Simulation summary

compound	space group	case	method	result
AuLa2	No. 58	at the lattice parameters of La2Ir	r2SCAN	DOS near EF (about ±0.4 eV) 1.439 states/eV per atom; free-carrier plasma energy averaged over all directions 2.693 eV; mean ρ0 × λ over crystal directions 19.93 10⁻¹⁶ Ω m²
Hf3Nb5Ru4	I4/mmm	+2% uniaxial strain along [001], other dimensions held	LDA	DOS near EF (about ±0.4 eV) 0.844 states/eV per atom
molybdenum monophosphide (MoP)	No. 187	-	r2SCAN	DOS near EF (about ±0.4 eV) 0.385 states/eV per atom; free-carrier plasma energy averaged over all directions 5.499 eV; intraband plasma energy for polarisation parallel to the basal plane 5.179 eV; intraband plasma energy for polarisation parallel to the c axis 6.089 eV; mean ρ0 × λ over crystal directions 11.46 10⁻¹⁶ Ω m²; ρλ figure of merit for basal-plane transport 13.08 10⁻¹⁶ Ω m²
InTl2Mo3Hf6	No. 65	-	PBEsol	DOS near EF (about ±0.4 eV) 0.576 states/eV per atom; polycrystalline shear modulus in the Voigt-Reuss-Hill approximation 54.34 GPa; E_VRH 143.5 GPa; highest Γ-point phonon frequency of the simulation cell 208.0 cm⁻¹; mixing enthalpy with respect to P4/mmm Hf2MoIn and P4/mmm Hf2MoTl 0.991 meV atom⁻¹; Poisson's ratio (Voigt–Reuss–Hill average) 0.321
Ta3C2Si	No. 194	-	r2SCAN	DOS near EF (about ±0.4 eV) 0.436 states/eV per atom
Pt2Mo3Ta3	No. 155	-	r2SCAN	DOS near EF (about ±0.4 eV) 0.940 states/eV per atom; polycrystalline shear modulus in the Voigt-Reuss-Hill approximation 109.0 GPa; E_VRH 286.8 GPa; highest Γ-point phonon frequency of the simulation cell 263.3 cm⁻¹; Poisson's ratio (Voigt–Reuss–Hill average) 0.315; longitudinal sound velocity vl (polycrystalline) 5.107 km s⁻¹
In4As3N	No. 221	-	PBEsol	DOS near EF (about ±0.4 eV) 0.499 states/eV per atom; highest Γ-point phonon frequency of the simulation cell 209.3 cm⁻¹
ordered NbS0.75Se1.25	No. 156	-	r2SCAN+rVV10	DOS near EF (about ±0.4 eV) 0.703 states/eV per atom